Formula & Symmetry & System & Theory & Remark & log10 of the vacancy concentration per host atom required to trap 50% of the O at 100 °C & log10 of the vacancy concentration per host atom required to trap 50% of the O at 400 °C & log10 of the vacancy concentration per host atom required to trap 50% of the O at 800 °C \\
\hline
titanium carbide & Fm-3m, no. 225 & O bound to the C vacancy & r²SCAN & not checked against measurements & -56.0 & -30.8 & -19.1 \\
Ta5N6 & P63/mcm & O trapped at a vacancy of N & r²SCAN & not checked against measurements; the real crystal is probably full of vacancies, unlike this ideal one & -61.2 & -34.2 & -21.7 \\